Simulation summary

compound  space group  functional  lattice thermal conductivity at room temperature, averaged over x, y and z [W/mK]  lattice thermal conductivity κ⊥ (normal to c) at room temperature [W/mK]  lattice thermal conductivity in the c direction at room temperature [W/mK]  directionally averaged lattice thermal conductivity at room temperature without isotope scattering [W/mK]
CdZn2S3  #156  PET-OMAD-S (machine-learned potential)  11.38  12.00  10.14  12.04